Computed values

With RPBE, we obtain for a perfect crystal of bcc Mo (pulled normal to (114) at 0 K with the lateral lattice held and no shear, in its smallest cell, which allows no slip, tension positive) a stress along the loading direction at 0% strain of -0.2 GPa, a stress along the loading direction at 3% strain of 11.2 GPa, a stress along the loading direction at 6% strain of 20.2 GPa, a stress along the loading direction at 9% strain of 27.0 GPa, a stress along the loading direction at 12% strain of 32.0 GPa and a stress along the loading direction at 15% strain of 35.1 GPa.